DFT results

Hf₂Rh in I4/mmm
functional: r²SCAN
computed band gap: 0.0 eV
observed: Hf2Rh (Ti2Ni type, Fd-3m): band gap 0 eV (a metal, no gap)